{"compound": "tetragonal AgAuIn₄", "space_group": "P4/mbm, #127", "system": "2/2 SL", "method": "r2SCAN", "remark": "doubtful", "D(E) averaged from about 0.4 eV below to about 0.4 eV above E_F [states/eV per atom]": 0.326}
{"compound": "tetragonal V₄MnCrAl₂", "space_group": "P4̄m2, #115", "system": "1/1 SL", "method": "PBEsol", "D(E) averaged from about 0.4 eV below to about 0.4 eV above E_F [states/eV per atom]": 1.119}
{"compound": "orthorhombic PtPdCo₃", "space_group": "Imm2, #44", "method": "HSE06", "D(E) averaged from about 0.4 eV below to about 0.4 eV above E_F [states/eV per atom]": 0.357, "spin polarization near E_F [%]": -31.76, "largest local magnetic moment (spin contribution) [μ_B]": 2.237}
{"compound": "cubic Nb₃S", "space_group": "Pm3̄n, #223", "method": "AM05", "D(E) averaged from about 0.4 eV below to about 0.4 eV above E_F [states/eV per atom]": 0.545}
{"compound": "orthorhombic TaTeSe₃", "space_group": "Ama2, #40", "method": "r2SCAN", "D(E) averaged from about 0.4 eV below to about 0.4 eV above E_F [states/eV per atom]": 0.295}
{"compound": "cubic Ti₃Ge", "space_group": "Pm3̄n, #223", "method": "LDA", "D(E) averaged from about 0.4 eV below to about 0.4 eV above E_F [states/eV per atom]": 1.443}
{"compound": "trigonal Ti₆SnPb", "space_group": "P3̄, #147", "system": "3/3 SL", "method": "HSE06", "D(E) averaged from about 0.4 eV below to about 0.4 eV above E_F [states/eV per atom]": 0.938}
{"compound": "trigonal YLuTa₂N₄", "space_group": "P3̄m1, #164", "system": "1/1 SL", "method": "AM05", "D(E) averaged from about 0.4 eV below to about 0.4 eV above E_F [states/eV per atom]": 0.043}
{"compound": "hexagonal Ir₂GaSn", "space_group": "P6̄m2, #187", "method": "AM05", "D(E) averaged from about 0.4 eV below to about 0.4 eV above E_F [states/eV per atom]": 0.488}
{"compound": "orthorhombic LaCuAuGaGe", "space_group": "Imm2, #44", "system": "3/3 SL", "method": "r2SCAN", "D(E) averaged from about 0.4 eV below to about 0.4 eV above E_F [states/eV per atom]": 0.398}
{"compound": "Sc3B", "space_group": "R-3m", "method": "PBEsol", "D(E) averaged from about 0.4 eV below to about 0.4 eV above E_F [states/eV per atom]": 1.439}
{"compound": "tetragonal MnCo₃Al₂Ga₂", "space_group": "P4mm, #99", "system": "2/2 SL", "method": "MS2", "D(E) averaged from about 0.4 eV below to about 0.4 eV above E_F [states/eV per atom]": 0.374, "spin polarization near E_F [%]": 7.98, "largest local magnetic moment (spin contribution) [μ_B]": 2.292}
{"compound": "hexagonal AlB₂", "space_group": "P6/mmm, #191", "method": "r2SCAN", "D(E) averaged from about 0.4 eV below to about 0.4 eV above E_F [states/eV per atom]": 0.117}
{"compound": "Ta3FeNi", "space_group": "Cmme", "system": "2 + 2 superlattice", "method": "HSE06", "D(E) averaged from about 0.4 eV below to about 0.4 eV above E_F [states/eV per atom]": 0.590, "spin polarization near E_F [%]": -12.33, "largest local magnetic moment (spin contribution) [μ_B]": 2.688}
{"compound": "orthorhombic LaCuZn₂Ge", "space_group": "Imm2, #44", "method": "rev-vdW-DF2", "D(E) averaged from about 0.4 eV below to about 0.4 eV above E_F [states/eV per atom]": 0.389}
{"compound": "rhombohedral TaSeS", "space_group": "R3m, #160", "system": "1/1 SL", "method": "r2SCAN+D3(BJ)", "D(E) averaged from about 0.4 eV below to about 0.4 eV above E_F [states/eV per atom]": 0.475}
{"compound": "HfZrGe2", "space_group": "Pmc21", "system": "2 + 2 superlattice", "method": "vdW-DF3-opt1", "D(E) averaged from about 0.4 eV below to about 0.4 eV above E_F [states/eV per atom]": 0.319}
{"compound": "trigonal CrMoP₂", "space_group": "P3̄m1, #164", "system": "3/3 SL", "method": "HSEsol", "D(E) averaged from about 0.4 eV below to about 0.4 eV above E_F [states/eV per atom]": 0.328}
{"compound": "tetragonal CrMoB", "space_group": "P4/mbm, #127", "system": "1/1 SL", "method": "r2SCAN+rVV10", "D(E) averaged from about 0.4 eV below to about 0.4 eV above E_F [states/eV per atom]": 0.691}
{"compound": "monoclinic SrCaIr₂O₆", "space_group": "C2/m, #12", "system": "2/2 SL", "method": "HSEsol", "D(E) averaged from about 0.4 eV below to about 0.4 eV above E_F [states/eV per atom]": 0.110, "spin polarization near E_F [%]": -92.95, "largest local magnetic moment (spin contribution) [μ_B]": 0.555}
{"compound": "cubic WCo₄Pt", "space_group": "F4̄3m, #216", "method": "HSE06", "D(E) averaged from about 0.4 eV below to about 0.4 eV above E_F [states/eV per atom]": 0.569, "spin polarization near E_F [%]": -51.57, "largest local magnetic moment (spin contribution) [μ_B]": 2.038}
{"compound": "BaSrCuO3", "space_group": "Pmmm", "system": "1 + 1 superlattice", "method": "r2SCAN", "D(E) averaged from about 0.4 eV below to about 0.4 eV above E_F [states/eV per atom]": 0.129, "spin polarization near E_F [%]": 15.74}
{"compound": "orthorhombic Sr₂Pd₂Ga", "space_group": "Fdd2, #43", "method": "HSE06", "D(E) averaged from about 0.4 eV below to about 0.4 eV above E_F [states/eV per atom]": 0.415}
{"compound": "orthorhombic Sr₄RhAu", "space_group": "Pmmn, #59", "system": "2/2 SL", "method": "WC", "D(E) averaged from about 0.4 eV below to about 0.4 eV above E_F [states/eV per atom]": 0.413}